DFT results

compound, symmetry, system, theory, remark, result
metathesis reaction SiCl(CH3)3 + Si2H6 → SiH(CH3)3 + SiH3SiH2Cl in the gas phase, -, -, r2SCAN-D4//ωB97X-D3(BJ), not checked against measurements, ΔHr(T = 298 K) 30.6 kJ mol⁻¹
perovskite SrTiO3 with 4 Sr replaced by La and 4 Ti by Ga in a supercell of 8 formula units, -, "SG P1, 1 SQS cell, unstressed", PBEsol, not checked against measurements, "minimum Γ-point optical phonon wavenumber (40-atom cell, without LO/TO splitting) 50 cm-1; ω_max(Γ) (optical modes, 40-atom cell, no LO-TO splitting) 778 cm-1"
an O vacancy near the interface of amorphous Al2O3 on amorphous In3GaZn2O8, -, "5.4 Å into the amorphous In3GaZn2O8 from interface 1, at a site bonded to 3 In + 1 Zn", HSE06, one site in one model; one charge is only metastable; the glass itself may hold the carrier; a nearby site is lower; a lower state of another sort isn't counted; not converged with the cell's size; a lower structure may be missing; this method missed its lab check; includes rebonding, "mass-weighted atomic displacement on charge capture or emission, ΔQ (+2/0) 16.1 amu^½ Å"
amorphous SiO2 with 4.1 OH per nm², -, "loss peak (mostly the O-H stretch of OH bonded to Si; the lower in wavenumber of 2 such) in the infrared difference spectrum (after less before, reacting groups only, field normal to the surface, 20 cm-1 line width) of the step O-H* + Si2Cl6 → O-Si(SiCl3)Cl2* + HCl (SiCl3 = trichlorosilyl), 1.5 nm² cell", r2SCAN+rVV10, "such values missed their lab check in r2SCAN+rVV10; one small patch, and a learned potential made the glass; the product may have lower forms", harmonic vibrational wavenumber ν̃ 3832 cm-1
the gas-phase reaction Hf(CF3)(NMe2)3 → Hf(CF3)(NMe2)2 + NMe2, -, -, a collision-limit estimate on PBE0-D3(BJ), "not checked against measurements; a species has a lower, rearranged form", log10 of an upper bound on the high-pressure rate constant in s⁻¹ at 200 °C -23.7; log10 of an upper bound on the high-pressure rate constant in s⁻¹ at 300 °C -16.0; log10 of an upper bound on the high-pressure rate constant in s⁻¹ at 400 °C -10.6
gaseous COF2, -, name: carbonyl fluoride, binary-encounter-Bethe (BEB) theory on Hartree-Fock orbitals with an ωB97M-V threshold, not checked against measurements, Maxwellian EII rate coefficient at kT_e = 2 eV 1e-17 m³/s; Maxwellian EII rate coefficient at kT_e = 3 eV 1.6e-16 m³/s; Maxwellian EII rate coefficient at kT_e = 5 eV 1.9e-15 m³/s; Maxwellian EII rate coefficient at kT_e = 10 eV 1.6e-14 m³/s
amorphous In-Ga-Zn-O (In:Ga:Zn = 1:2:1), -, "O atom (neighbours Ga at 1.92 Å (which has 5 O), In at 2.15 Å (4 O), In at 2.21 Å (5 O), In at 2.38 Å (6 O); 3.55 Å from the defect) at an O vacancy holding one H (charge 0; as H on metal; the missing O was bonded to 1 In and 2 Zn; nearest metals Zn at 1.8 Å, Zn at 1.8 Å, In at 2.6 Å, Ga at 3.3 Å and Ga at 3.7 Å)", r2SCAN, a learned potential made the glass; this form is never the stable one in HSE06, site-projected s spin magnetisation (PAW sphere) 0.007 electrons; p component of the local spin magnetization in the PAW sphere 0.083 electrons
"reaction Ti(OH)3-OTi(OH)3 + HO2⁻ (aq, Ti-O cleavage, anion O-O bond kept, TiO2 cluster model)", -, "microsolvated by 3 extra waters, 1 mol/L etchant, metal binds the entering ligand first", LC-ωPBE-D3(BJ)/SMD//B3LYP-D4, "this method missed its lab check; includes the metal's uptake of water; the metal may hold too few waters; forms with a further bridge, which can be much lower, were left out", "ΔG of INT3 vs. separated reactants (bond intact, new ligand other than H2O on the metal, 25 °C) -67.2 kJ mol⁻¹; ΔG(isolated reactants → H-transfer TS4) at 25 °C -30.6 kJ mol⁻¹; Gibbs energy of the fourth intermediate relative to the separated reactants (with the bond whole and a new group other than water on the metal, 25 °C) -54.2 kJ/mol; relative Gibbs energy of transition state 5 (Ti–O scission, 25 °C, separated reactants = 0) -24.1 kJ mol⁻¹; ΔG of the product complex vs. separated reactants (25 °C) -40.3 kJ mol⁻¹"
Mg-doped polar orthorhombic ZrO2 (Pca2₁) with Mg on 6.25% of cation sites and charge-compensating vacancies on 3.12% of O sites, -, "(001) film with εxx = εyy = 0% in the film plane, one quasirandom Zr30Mg2O62 supercell, monodomain, index 1 for the long axis, index 3 for the polarization direction relative to fluorite", r2SCAN, not checked against measurements, C44 60 GPa; C55 61 GPa; C66 86 GPa
SrCd2Ge2, "I4/mmm, No. 139", cell and coordinates from the r²SCAN meta-GGA, r2SCAN + SOC + Boltzmann transport with a constant relaxation time, the same calculation in r2SCAN missed its lab check on Hall coefficients for a constant mean free path; the mean Hall coefficient's sign depends on the scattering that is assumed, "ordinary Hall coefficient R0 at 295 K in a weak field parallel to a (negative for electron-like carriers) 8.86 ×10⁻¹⁰ m³/C; weak-field ordinary Hall constant at 295 K for a c-axis field (positive if hole-like) 3.77 ×10⁻¹⁰ m³/C; orientation-averaged normal Hall coefficient at 295 K (low field, negative for n-type conduction) 7.17 ×10⁻¹⁰ m³/C"
monoclinic (P21/c) Hf0.5Zr0.5O2 with Fe on 18.8% of the cation sites and compensating vacancies on 4.69% of the O sites, -, "stress-free, one quasi-random Hf13Zr13Fe6O61 cell", HSE06 on r2SCAN+rVV10 geometries, not checked against measurements; an electronic state is unsure, calculated band gap (counting any defect levels) 3.32 eV
wet-etch reaction in which aqueous OH⁻ breaks the Ge-Ge bond of germanium modeled as a Ge(OH)3-GeH3 cluster, -, "associative attack at 1 molar etchant, with 3 more water molecules included explicitly", PBE0-D3(BJ)/SMD//B3LYP-D4, this method missed its lab check; the change with temperature is unreliable; ωB97M-V's barriers for Ge and SiGe are far above those from measured etch rates, lg(k/s⁻¹) per bond from Eyring theory at 80 °C and c(etchant) = 1 mol/L 0.2